Task: estimate the PBEsol result for NaGaBi (C2/m) (remark: doubtful).
Answer: lattice constant a 10.62 Å and lattice constant c 7.221 Å

Task: estimate the r²SCAN result for Ca2SnPbAsP (P4mm) (+1% biaxial strain in the (001) plane).
Answer: lattice constant a 4.297 Å, lattice constant c 9.014 Å, density 5.108 g/cm³, mean distance to the nearest neighbour 2.676 Å, shortest distance from As to its first shell of neighbours 2.643 Å and longest distance from As to its first shell of neighbours 3.041 Å

Q: What does PBEsol give for β-dicobalt diphosphate (spins parallel)?
A: The lattice constant a is 6.448 Å, the lattice constant b is 8.118 Å, the lattice constant c is 4.556 Å, the density is 4.163 g/cm³ and the mean distance to the nearest neighbour is 1.622 Å.

Q: What does r²SCAN give for In1 Mn3 Zr2 (#166) (at 5 GPa)?
A: The lattice constant a is 4.920 Å, the lattice constant c is 13.27 Å, the density is 8.279 g/cm³, the mean distance to the nearest neighbour is 2.626 Å and the mean distance from the In site to its 6 nearest neighbours is 2.628 Å.